a single F-for-O substitution in an amorphous InGaZnO4 model obtained by cooling at 270 K ps⁻¹ (O site, host d(O–Zn) = 1.89, 1.95, 2.10 Å and d(O–In) = 2.17 Å, E_F = E_CBM, μ = ½E(F2) and ½E(O2)) was studied in hybrid DFT (HSE06) (remark: a learned potential made the glass; not checked against measurements; one site in one model), where its ΔE_f (charge +1) equals -0.55 eV.